Ti(HI)N on the mixed nitrogen/titanium-terminated TiN (100) surface
functional: rev-vdW-DF2
shortest Ti–N bond length between adsorbate and surface: 1.96 Å
shortest adsorbate-surface Ti-Ti bond length: 2.75 Å
shortest N–Ti bond length between adsorbate and surface: 1.88 Å
intra-adsorbate Ti–I bond length: 2.76 Å
intra-adsorbate I–H bond length: 1.77 Å
intra-adsorbate Ti–N bond length: 1.74 Å